Simulation summary

- NiPtSi4 in P4/mmm, dilute Sb solute: r2SCAN meta-GGA enthalpy of solution of Sb 1.77 eV, ΔH_sol(Sb) at saturation 1.95 eV, lattice volume change per dissolved antimony atom 14.1 Å3, change in heat of solution ΔH_sol on going from the elemental reference to saturation 0.18 eV
- CoOs3Si4 in Im-3m, dilute Sb solute: r2SCAN meta-GGA enthalpy of solution of Sb 2.45 eV, ΔH_sol(Sb) at saturation 2.57 eV, lattice volume change per dissolved antimony atom 10.4 Å3, change in heat of solution ΔH_sol on going from the elemental reference to saturation 0.12 eV
- ε-FeSi-type nickel monosilicide, dilute Sb solute: r2SCAN meta-GGA enthalpy of solution of Sb 2.44 eV, ΔH_sol(Sb) at saturation 2.44 eV, lattice volume change per dissolved antimony atom 12.5 Å3, change in heat of solution ΔH_sol on going from the elemental reference to saturation 0.00 eV
- B20 CoSi in P213, dilute Sb solute: r2SCAN meta-GGA enthalpy of solution of Sb 2.02 eV, ΔH_sol(Sb) at saturation 2.21 eV, lattice volume change per dissolved antimony atom 9.6 Å3, change in heat of solution ΔH_sol on going from the elemental reference to saturation 0.19 eV